Compound & Symmetry & Case & Functional & Result \\
\hline
4H-Ge & P6_3/mmc & shear strain of +1.5% between the [11-20] and [1-100] directions & TPSS & E_strained − E_unstrained 0.779 meV per atom; shearing stress (τ) 0.687 GPa \\
rhombohedral Al4N2PAs & R3m & (11-20)-plane biaxial strain: +2.4% & PET-OMat-S (machine-learned potential) & E_strained − E_unstrained 12.38 meV per atom; half-trace of the in-plane stress tensor (compression negative) 4.960 GPa \\
TiNiSi-type PtTiGe & - & -2.25% biaxial strain parallel to (001), zero out-of-plane strain & PET-OMat-S (machine-learned potential) & E_strained − E_unstrained 19.53 meV per atom; half-trace of the in-plane stress tensor (compression negative) -9.303 GPa \\
In5Sn2 & C2/m & +1% uniaxial strain along [100] & MACE-MPA-0 (machine-learned potential) & E_strained − E_unstrained 0.065 meV per atom; stress along the uniaxial loading direction (positive for tension) 0.065 GPa \\